First-principles data

H interstitial near the interface of SiO<sub>2</sub> and Si<sub>0.5</sub>Ge<sub>0.5</sub>(001) strained to Si (Si<sub>0.5</sub>Ge<sub>0.5</sub> side of interface 2, 4.0 Å in, coordinated by 2 Si when charged +1 and by 1 Si when charged -1) was studied in HISS (remark: one site in one model; a metastable level in HSE06; its depth differs with its charge; the same calculation in HSE06 missed its lab check), where its transition level above valence band of Si0.5Ge0.5 (+1/0) equals 0.80 eV.